First-principles data

- Pd6Cu2Ge (P-62m, no. 189): r2SCAN cell length a 7.249 Å, unit-cell edge length c 2.810 Å, mass density 10.89 g/cm3, ⟨d_NN⟩ 2.579 Å, shortest interatomic distance d_min 2.494 Å
- (110) CrIr2Zn surface (P4/mmm, no. 123), thickness t = 5.8 Å: MS-B86bl (remark: doubtful) vacuum work function 4.9 eV
- Ag2MnSnS4 (I-4), Ge substituting for Sn, 1 in 4: PBEsol+DMFT largest long-lived d-shell local moment in the paramagnetic state 4.752 μ_B, largest instantaneous d-electron local moment 4.779 μ_B
- Pb3S2I2 (C2/m): HISS+SOC conduction-band effective mass 0.28 m_0